Computed values

HSE06 run on CoPt3Si8 (No. 221) finished: E_f = -0.5 eV/atom
r2SCAN+rVV10 run on ZrNbMo (P3m1) finished: E_f = 0.0 eV/atom
PBEsol run on Li2GeSSe2 (Imm2) finished: E_f = -0.8 eV/atom
r²SCAN run on TiSi3C4 (No. 160) finished: E_f = -0.3 eV/atom